DFT results

MgLaCu2 (Fm-3m), +2.4% biaxial strain in the (111) plane / PET-OMAD-S (machine-learned potential) / volume: 20.3 Å³ per atom